transition-state theory on rev-vdW-DF2//r2SCAN+rVV10 (no better than guessing on published processes) predicts that the initial uptake of bis(ethylcyclopentadienyl)ruthenium after the inhibitor butylphosphonic acid (100 Pa; a full layer wherever it stays) on bare Cu(111) versus methylated amorphous SiO2 (a model of SiOCH), with 2.8 Si-CH3 and 1.4 OH per nm² (precursor at 10 Pa) (remark: this method missed its lab check on sticking probabilities; first steps on ideal surfaces, not a film's selectivity; one patch of a glass that a learned potential made; the slab may have a lower form; this approach missed its lab check on selectivity; uptake on Cu(111) is rough) has a log10 uptake rate on Cu(111) minus log10 uptake rate on SiOCH at 150 °C of -19.0, a log10 uptake rate on Cu(111) minus log10 uptake rate on SiOCH at 250 °C of -15.4 and a log10 uptake rate on Cu(111) minus log10 uptake rate on SiOCH at 350 °C of -12.9.